Calculated properties

Calculations on thermal ALD of HfSi from the hafnium precursor Hf(N(CH3)2)4 and the co-reactant SiH4 on Si-terminated HfSi(210) (axes b < c < a) (doses: 10 Pa for 2 s then 100 Pa for 10 s, with 5 s purges) with a mean-field microkinetic model on rev-vdW-DF2 (worse than guessing on published processes) (remark: this model missed its lab check; growth from the precursor alone may be false; the model has no sink for the precursor's carbon, so any that stays limits growth; saturation is unsure, as dense layers rebuild the surface; no growth of HfSi, with solid SiC favoured; that may be false, as this functional puts deposition too far uphill) yield a net growth per cycle of hafnium at a deposition temperature of 100 °C of 0.00 atoms/nm² and a net growth per cycle of silicon at a deposition temperature of 100 °C of 0.00 atoms/nm².